At the DFT-LDA level, Al2In2PAs2Sb (Cmmm) (remark: doubtful: it includes the strain energy of another functional's geometry) shows an enthalpy of mixing ΔH_mix from the Cmmm end members In4PAs2Sb and Al4PAs2Sb of 58.38 meV atom⁻¹.